Computed values

formula & symmetry & system & theory & result & expt. \\
\hline
orthorhombic BiSF & Pnma, orthorhombic & - & DD-RSH-CAM & calculated band-gap energy 2.88 eV & - \\
orthorhombic perovskite KNbO3 & - & +2.4% (001) biaxial strain & LDA & mean electronic dielectric constant ε_∞ 5.387; direction-averaged n(0) 2.321 & unstrained KNbO3 (Amm2): electronic permittivity = 4.69, refractive index = 2.33 (at 633 nm) \\
GaNbO4 & I-4 & - & r²SCAN & lowest zone-center optical phonon frequency (negative if imaginary) 14.54 cm⁻¹ & - \\
orthorhombic SrCuH3 & Cmc2_1, orthorhombic & pressurized to 10 GPa & PET-OMAD-S (machine-learned potential) & average volume per atom 10.0 Å³/atom & - \\